Computed values

At the DFT (PBEsol) level, monoclinic Zn$_2$Sn$_2$GeO$_8$ [C2, no. 5] shows an atomic volume of 11.7 Å³/atom.